r2SCAN run on tetragonal Zn4BeS5 (space group I-4m2, no. 119), hole self-trapping (remark: no self-trapped carrier was found) finished: polaron binding energy = 0.00 eV
r2SCAN run on CaMg(AsO4)F (space group C2/c), self-trapped electron finished: polaron binding energy = 0.97 eV, energy level below the conduction band minimum = 3.48 eV, lattice distortion energy = 2.51 eV, activation energy for hopping = 0.97 eV
r2SCAN run on LuYO2(O2) (space group Cm), self-trapped hole finished: polaron binding energy = 0.72 eV, energy level above the valence band maximum = 1.92 eV, lattice distortion energy = 1.20 eV
r2SCAN run on yavapaiite-type BaGe(PO4)2, hole self-trapping finished: polaron binding energy = 0.77 eV, energy level above the valence band maximum = 2.43 eV, lattice distortion energy = 1.66 eV, activation energy for hopping = 0.09 eV
r2SCAN run on tetragonal Zn3BeS4 (space group I-42m, no. 121), hole self-trapping (remark: no self-trapped carrier was found) finished: polaron binding energy = 0.00 eV
r2SCAN run on tetragonal barium titanate (space group P4mm, no. 99), hole self-trapping (remark: By its imaginary polar vibration the perfect crystal would distort at 0 K, and these numbers are for the undistorted form) finished: polaron binding energy = 0.20 eV, energy level above the valence band maximum = 0.87 eV, lattice distortion energy = 0.67 eV, activation energy for hopping = 0.03 eV
r²SCAN+rVV10 run on Mg4TeSe3 (space group R3m), self-trapped electron (remark: no self-trapped carrier was found) finished: polaron binding energy = 0.00 eV
r²SCAN+rVV10 run on rhombohedral indium monotelluride (space group R-3m, no. 166), hole self-trapping (remark: no self-trapped carrier was found) finished: polaron binding energy = 0.00 eV
r2SCAN run on rhombohedral potassium hexahydroxoplumbate(IV) (space group R-3, no. 148), hole self-trapping finished: polaron binding energy = 0.84 eV, energy level above the valence band maximum = 2.75 eV, lattice distortion energy = 1.91 eV, activation energy for hopping = 0.38 eV
r2SCAN run on tetragonal strontium magnesium molybdate, small electron polaron finished: polaron binding energy = 0.34 eV, energy level below the conduction band minimum = 1.19 eV, lattice distortion energy = 0.85 eV
r2SCAN run on monoclinic silver selenite (space group P21/c, no. 14), hole self-trapping finished: polaron binding energy = 0.44 eV, energy level above the valence band maximum = 1.26 eV, lattice distortion energy = 0.82 eV, activation energy for hopping = 0.24 eV
r2SCAN run on triclinic Ba4TiN4 (space group P-1, no. 2), hole self-trapping (remark: no self-trapped carrier was found) finished: polaron binding energy = 0.00 eV
r²SCAN+rVV10 run on orthorhombic CsTbZnSe3 (space group Cmcm, no. 63), small electron polaron (remark: no self-trapped carrier was found) finished: polaron binding energy = 0.00 eV
r2SCAN run on 24R-SiC (space group R3m), self-trapped electron (remark: no self-trapped carrier was found) finished: polaron binding energy = 0.00 eV
r2SCAN run on triclinic magnesium pyroborate, hole self-trapping finished: polaron binding energy = 1.12 eV, energy level above the valence band maximum = 2.52 eV, lattice distortion energy = 1.40 eV, activation energy for hopping = 0.32 eV
r²SCAN+rVV10 run on cubic SiAs4Se8 (space group F-43m, no. 216), small electron polaron (remark: no self-trapped carrier was found) finished: polaron binding energy = 0.00 eV